{"compound": "orthorhombic Ca2GeS3", "space_group": "Immm", "method": "HSE06 hybrid DFT", "computed band gap [eV]": 2.2}
{"compound": "trigonal K3O6Sb2Sc", "space_group": "P-3m1", "method": "r²SCAN shifted to the HSE06 gap", "onset of direct absorption at 1 per μm [eV]": 4.09, "computed onset above band gap [eV]": 0.41, "onset of direct absorption at 10 per μm [eV]": 4.35, "direct absorption at 589 nm [per μm]": 0.00, "efficiency of an ideal solar cell 0.5 μm thick by direct absorption [%]": 0.0}
{"compound": "orthorhombic NiS3SnZr", "space_group": "Cmcm", "method": "r²SCAN+rVV10", "electrons per atom (filled shells, S 3p)": 4.6, "band centre from the Fermi level (filled shells, S 3p) [eV]": -4.28}
{"compound": "orthorhombic AuBa", "space_group": "Cmcm", "method": "r2SCAN meta-GGA", "computed band gap with spin-orbit coupling [eV]": 0.00}
{"compound": "hexagonal B2BaLaPt8", "space_group": "P6/mmm", "method": "r2SCAN meta-GGA", "mean Bader basin volume (Ba) [Å³]": 22.5, "mean Bader basin volume (La) [Å³]": 18.9, "mean Bader basin volume (Pt) [Å³]": 18.8, "mean Bader basin volume (B) [Å³]": 6.3}
{"compound": "triclinic Cl8H2KP", "space_group": "P-1", "method": "r²SCAN+rVV10", "mean electron mass [m_e]": 3.10}
{"compound": "rhombohedral C4Mn3NaO12", "space_group": "R32", "method": "HSE06 hybrid DFT", "sizes of the largest moments within atomic spheres (Mn) [μB]": 4.03}
{"compound": "MgPdAl", "space_group": "Imma", "method": "r2SCAN meta-GGA", "elastic constant (C44) [GPa]": 64.1, "elastic constant (C55) [GPa]": 68.3, "elastic constant (C66) [GPa]": 44.5}